First-principles data

tetragonal Li-Sn compound Li2Sn5 (P4/mbm), r2SCAN-relaxed structure / LAK + Boltzmann transport with a constant mean free path (remark: not checked against measurements) / transverse orbital magnetoresistance ratio averaged over three axes for field times mean free path of 100 T nm: 7.0 % / transverse orbital magnetoresistance ratio averaged over three axes for field times mean free path of 1000 T nm: 110 % / ordinary (orbital) longitudinal magnetoresistance averaged over three axes at a field–mean-free-path product of 100 T nm: 3.6 % / ordinary (orbital) longitudinal magnetoresistance averaged over three axes at a field–mean-free-path product of 1000 T nm: 45 %